PET-MAD-S 1.6+D3(BJ) (machine-learned potential) predicts that a neutral S vacancy (site 1 of 3) in Sn2S3Se (P3m1) (24-atom cell, from the pure elements) has a ΔEf of 2.19 eV. DFT-LDA gives a neutral boron interstitial defect (B_i) in Ga4 Na1 (I4/mmm) (25-atom supercell, Ga-rich conditions) (remark: doubtful: it includes the strain energy of another functional's geometry) a ΔEf of 2.51 eV. DFT (PBE) predicts that silicon on the gallium site (Si_Ga) in Al1 As1 Ga1 In2 Sb3 (Amm2) (1-in-4 replacement) (remark: doubtful: it includes the strain energy of another functional's geometry) has a substitution energy of 1.17 eV. DFT (PBE) predicts that rocksalt calcium selenide has a formation energy from the elements of -2.03 eV atom⁻¹. When it is measured, the formation enthalpy is -88 kcal/mol (298 K). PET-OMat-S (machine-learned potential) gives a neutral vacant aluminum site (Vac_Al) (next to 8 Al, 3 Ti and 1 W) in Al6 Ti1 W1 (C2/m) (24-site supercell, all Δμ = 0 relative to the elemental phases) a ΔEf of 1.93 eV. DFT (PBE) gives the (110) Al2 Co1 Ru1 surface (Fm-3m) (4.1 Å slab) a N(E) within ~0.2 eV of EF of 1.605 states/eV per atom. DFT (PBEsol) predicts that Hf1 N2 O2 W1 (Pc) has a formation energy from the elements of -1.87 eV atom⁻¹. DFT (PBE) gives tantalum on the hafnium site (Ta_Hf) in Hf1 Pt1 Si1 (Pnma) (1-in-8 replacement) a substitution energy of 1.17 eV.